Ir3 Ni2 Pd1 Sc6 (Cmmm)
functional: optB88-vdW
remark: doubtful: it includes the strain energy of another functional's geometry
mixing energy relative to Sc<sub>2</sub>IrPd and Sc<sub>2</sub>IrNi in the P4/mmm structure: 6.804 meV/atom